Crystal  System  Functional  Remark  Segregation energy from a substitutional site in bulk Al3Sc (negative if bound) (most stable site) [eV]
titanium substituted for scandium at the symmetrical Σ11 (113)[1-10] tilt boundary in Al3Sc with the L1_2 structure  one impurity atom per 1.11 nm²  DFT-PBEsol  not checked against measurements  -0.18